Simulation summary

α-GaN, O_N-V_Ga pair, charge -1, spin 1/2, about C1 symmetry, nucleus: Ga with 4 N at 1.92 to 1.95 Å, 1.92 Å from the atom with the most spin
functional: DD-PBE0 on HSE06 geometries
remark: the isotropic part lacks core polarization
A_iso(⁶⁹Ga): -99.0 MHz
b(⁶⁹Ga) (axial hf term, A∥ = a + 2b): 0.91 MHz